Calculated properties

Q: What does DFT (r2SCAN) give for the P63mc phase of ZnO incorporating 2.6×10²¹ H atoms per cm³ in place of 6.25% of its O atoms (periodic array of neutral dopants, at the undoped r2SCAN lattice, a competing form, site symmetry m) (remark: not checked against measurements)?
A: The E − E(preferred form, site symmetry 3m) is 0.00 eV, the average first-shell distance around hydrogen is 2.019 Å, the shortest H nearest-neighbor distance is 1.940 Å, the d_max(H–NN) is 2.122 Å and the deviation of the hydrogen position from the ideal site is 0.05 Å.

Task: estimate the DFT (r2SCAN) result for As-substituted 4H-SiC (P63mc, dopant concentration 3.8×10²⁰ cm⁻³, 0.781% of Si positions) (periodic array of neutral dopants, site beside 4 C (quasi-cubic), at the undoped r2SCAN lattice, a competing form, moved to the site beside 4 C (hexagonal), site symmetry 3m) (remark: not checked against measurements).
Answer: E − E(preferred form, site symmetry 3m) 0.02 eV, average first-shell distance around arsenic 1.932 Å, shortest As nearest-neighbor distance 1.930 Å, d_max(As–NN) 1.940 Å and deviation of the arsenic position from the ideal site 0.00 Å